ZrHf2ScC2N2(01-18) in R3m was studied in RPBE, where its adsorption energy of H by RPBE equals -0.10 eV.

The (110) surface of ScHf2Ge4VSe12 in C2 was studied in RPBE (remark: relaxed again to an a axis 9% longer than its try's), where its adsorption energy of H by RPBE equals 0.00 eV, its adsorption energy of OH by RPBE equals -0.06 eV and its adsorption energy of H less that of OH by RPBE equals 0.06 eV.

Ba4P2S(001) in Pnma was studied in RPBE, where its adsorption energy of H by RPBE equals 0.17 eV.

The (001) surface of Ni6ZnSnN2 in P4/mmm (slab: large) was studied in RPBE, where its adsorption energy of H by RPBE equals -0.11 eV, its adsorption energy of Cl by RPBE equals -0.74 eV and its adsorption energy of H less that of Cl by RPBE equals 0.64 eV.

Hf3Se2(001) in I4/mmm (slab: large) was studied in RPBE, where its adsorption energy of H by RPBE equals 0.74 eV, its adsorption energy of Cl by RPBE equals -0.21 eV and its adsorption energy of H less that of Cl by RPBE equals 0.96 eV.

Within RPBE, Pd3NbTe(001) in Amm2 is found to have an adsorption energy of H by RPBE of -0.07 eV.

The (0001) surface of CaMg2N2 in P-3m1 was studied in RPBE, where its adsorption energy of H by RPBE equals 0.09 eV.

Within RPBE, NiFeAs2(012) in Pmma (slab: large) is found to have an adsorption energy of H by RPBE of 0.05 eV, an adsorption energy of O by RPBE of 0.94 eV and an adsorption energy of H less that of O by RPBE of -0.89 eV.

Within RPBE, Mo6NdAs2S6(11-20) in R-3 is found to have an adsorption energy of H by RPBE of -0.16 eV.

Within RPBE, CuRh7Ge8(011) in Pm is found to have an adsorption energy of H by RPBE of -0.21 eV.

The (001) surface of Zr2AgH3 in P4/mmm was studied in RPBE, where its adsorption energy of H by RPBE equals -0.10 eV, its adsorption energy of N by RPBE equals -0.73 eV and its adsorption energy of H less that of N by RPBE equals 0.63 eV.

Within RPBE, Nb12O29(001) in C2/m is found to have an adsorption energy of H by RPBE of 0.54 eV.

The (0001) surface of 1T-TiTe2 in P-3m1 was studied in RPBE, where its adsorption energy of H by RPBE equals 0.87 eV.

Ba21OSe6S8F12(2-1-14) in P31m was studied in RPBE, where its adsorption energy of H by RPBE equals 0.10 eV.

Within RPBE, In4RuSr(001) in Pmma (slab: large) is found to have an adsorption energy of H by RPBE of -0.38 eV, an adsorption energy of CH3 by RPBE of 0.82 eV and an adsorption energy of H less that of CH3 by RPBE of -1.20 eV.

Within RPBE, the (001) surface of Cu2HgSnTe4 in I-42m is found to have an adsorption energy of H by RPBE of 1.12 eV, an adsorption energy of CO by RPBE of -0.40 eV and an adsorption energy of H less that of CO by RPBE of 1.52 eV.

Within RPBE, GaCr4B4(001) in Immm is found to have an adsorption energy of H by RPBE of -0.26 eV, an adsorption energy of S by RPBE of -0.86 eV and an adsorption energy of H less that of S by RPBE of 0.60 eV.

Within RPBE, CoAs(10-11) in P63/mmc (slab: large) is found to have an adsorption energy of H by RPBE of 0.26 eV, an adsorption energy of S by RPBE of 0.04 eV and an adsorption energy of H less that of S by RPBE of 0.21 eV.

Within RPBE, AuPdMo4(001) in P2/m (slab: large) is found to have an adsorption energy of H by RPBE of 0.16 eV, an adsorption energy of CO by RPBE of -0.65 eV and an adsorption energy of H less that of CO by RPBE of 0.81 eV.

Within RPBE, AlNbB(010) in Cmcm (slab: large) is found to have an adsorption energy of H by RPBE of -0.49 eV, an adsorption energy of N by RPBE of -1.34 eV and an adsorption energy of H less that of N by RPBE of 0.85 eV.

Within RPBE, Pt23Ti3Mg2(0001) in R-3m (slab: large) is found to have an adsorption energy of H by RPBE of -0.43 eV, an adsorption energy of OH by RPBE of 1.00 eV and an adsorption energy of H less that of OH by RPBE of -1.43 eV.

The (0001) surface of Ti2AlC MAX phase in P63/mmc was studied in RPBE, where its adsorption energy of H by RPBE equals -1.29 eV.

Within RPBE, BiBa4Se3(100) in Pm-3m is found to have an adsorption energy of H by RPBE of -0.30 eV, an adsorption energy of OH by RPBE of -0.26 eV and an adsorption energy of H less that of OH by RPBE of -0.04 eV.

Rh3SbTe2(010) in Cmcm was studied in RPBE, where its adsorption energy of H by RPBE equals -0.18 eV.

CoFeSi2(100) in P21 was studied in RPBE, where its adsorption energy of H by RPBE equals -0.15 eV, its adsorption energy of CH3 by RPBE equals 0.59 eV and its adsorption energy of H less that of CH3 by RPBE equals -0.74 eV.

V5Si6As4(001) in Cmm2 (slab: large) was studied in RPBE, where its adsorption energy of H by RPBE equals -0.19 eV, its adsorption energy of S by RPBE equals -1.16 eV and its adsorption energy of H less that of S by RPBE equals 0.97 eV.

Al3Co5Ti2(10-110) in R-3m was studied in RPBE, where its adsorption energy of H by RPBE equals -0.55 eV, its adsorption energy of N by RPBE equals -1.58 eV and its adsorption energy of H less that of N by RPBE equals 1.03 eV.

half-Heusler SnAuSc(110) (slab: large) was studied in RPBE, where its adsorption energy of H by RPBE equals -0.28 eV, its adsorption energy of CO by RPBE equals -0.77 eV and its adsorption energy of H less that of CO by RPBE equals 0.49 eV.

Ni2LaGeSb(101) in P4/nmm was studied in RPBE, where its adsorption energy of H by RPBE equals -0.08 eV, its adsorption energy of S by RPBE equals -1.83 eV and its adsorption energy of H less that of S by RPBE equals 1.75 eV.

Bi4PtRh3SrK(001) in P4/nmm was studied in RPBE (remark: relaxed again to a volume 10% larger than its try's), where its adsorption energy of H by RPBE equals 0.20 eV, its adsorption energy of S by RPBE equals -0.30 eV and its adsorption energy of H less that of S by RPBE equals 0.49 eV.

Within RPBE, the (001) surface of SmCo2In in Pmma is found to have an adsorption energy of H by RPBE of -0.27 eV, an adsorption energy of N by RPBE of -0.04 eV and an adsorption energy of H less that of N by RPBE of -0.24 eV.

Within RPBE, the (110) surface of Fe3CoAs8 in P2/m (slab: large) is found to have an adsorption energy of H by RPBE of -0.07 eV, an adsorption energy of Cl by RPBE of -0.37 eV and an adsorption energy of H less that of Cl by RPBE of 0.30 eV.